First-principles data

| Crystal | Symmetry | Theory | E_f [eV per atom] | lab value |
|---|---|---|---|---|
| CeZnSbO | P4/nmm, tetragonal | r2SCAN | -1.88 | - |
| Fr4AlSbCl12 | P4/mmm | r²SCAN+rVV10 | -1.84 | - |
| MgCO3·3H2O | P2_1/c, monoclinic | r²SCAN+rVV10 | -1.48 | formation enthalpy -1977.3 kJ/mol for MgCO3(H2O)3 (nesquehonite, 298 K) |
| K2CeSi3O9 | P6_3/m, hexagonal | r2SCAN | -3.01 | - |
| Ta3Mo2 | I4/mmm, tetragonal | r2SCAN | -0.17 | - |
| SrLaAuS3 | Cmcm | r2SCAN | -1.82 | - |
| CsHg2AlS4 | I222 | r²SCAN+rVV10 | -0.87 | - |
| C18H10F8N2O2 | C2/c, monoclinic | r²SCAN+rVV10 | -0.50 | - |
| Ni5ZnGa2 | Cmmm, orthorhombic | r2SCAN | -0.32 | - |
| NiP4 | C2/m | r2SCAN | -0.18 | - |
| CaGeN | P4/nmm | r2SCAN | -0.78 | - |
| Zr2Rh2BiSb | Pm, monoclinic | r2SCAN | -0.99 | - |